Crystal & Space group & Method & Result \\
\hline
NpBrClF & R3m, rhombohedral & r2SCAN+rVV10 & m$_e$* in the ab plane 33 m₀ \\
K$_2$In$_2$Sb$_2$O & C2/m, monoclinic & r2SCAN+rVV10 & b-axis electron effective mass 0.13 m₀; effective electron mass at 22° to the ab-plane normal 0.37 m₀; effective electron mass m*$_e$ (∥ [10−1]) 0.91 m₀ \\
K2UI5 & Pnma & r2SCAN+U & b-axis electron effective mass 2.7 m₀; electron effective mass along the a axis 3.5 m₀; effective electron mass in the c direction 6.1 m₀ \\
Cs$_2$AgF$_8$ & C2/m, monoclinic & DFT-r2SCAN & electron effective mass m* along a direction tilted 12° from the reciprocal axis a* 2.2 m₀; b-axis electron effective mass 5.2 m₀; electron m* at 12° relative to the c axis 13 m₀ \\
CaPdIrO$_6$ & P-31c, trigonal & DFT-r2SCAN & m$_e$* in the ab plane 26 m₀ \\
RbK2GaAs2 & Ibam & r2SCAN+rVV10 & electron effective mass along the a axis 0.14 m₀; effective electron mass in the c direction 0.17 m₀; b-axis electron effective mass 0.18 m₀ \\
CaFeTaO$_5$ & C2/c, monoclinic & r2SCAN+U & effective electron mass m*$_e$ (∥ [101]) 3.3 m₀; m$_e$* at 5° from [10−1] 11 m₀; b-axis electron effective mass 15 m₀ \\
TlMn$_2$Cl$_5$ & Cmcm, orthorhombic & r2SCAN+U+rVV10 & electron effective mass along the a axis 2.8 m₀; b-axis electron effective mass 4.9 m₀; effective electron mass in the c direction 8.2 m₀ \\
LiMgRhO$_4$ & Imma, orthorhombic & DFT-r2SCAN & b-axis electron effective mass 7.1 m₀; electron effective mass along the a axis 7.7 m₀ \\
CuCrP$_2$S$_6$ & P2$_1$/c, monoclinic & r2SCAN+rVV10 & b-axis electron effective mass 4.1 m₀; effective mass of electrons at an angle of 3° to the crystallographic a axis 8.3 m₀ \\
Ag$_{14}$Mn$_2$Te$_9$ & P-1, triclinic & r2SCAN+rVV10 & electron effective mass m* along a direction tilted 30° from the reciprocal axis b* 0.058 m₀; effective mass of electrons at an angle of 16° to the crystallographic a axis 0.095 m₀; m$_e$* at 7° from [111] 0.11 m₀ \\
RbCrP$_2$Se$_4$S$_3$ & C2, monoclinic & r2SCAN+rVV10 & b-axis electron effective mass 2.0 m₀; m$_e$* at 15° from [101] 14 m₀; m$_e$* at 2° from [10−1] 25 m₀ \\